hybrid DFT (HSE06) predicts that Cr2SiO4 [Fddd] has a net moment of 0.0 μB/atom.
r2SCAN with the RPA's correction gives a neutral lead monovacancy in tetragonal PbTiO3 [P4mm] an energy of a vacancy of Pb with the RPA's correction of 4.68 eV.
DFT (r2SCAN) gives Ag3ScCl6 [R-3] a depth of the self-trapped hole's level of 1.53 eV and a hole self-trapping energy of 0.611 eV.
DFT (r2SCAN) predicts that PdTeI [P4_2/mmc] has a net moment of 0.0 μB/atom.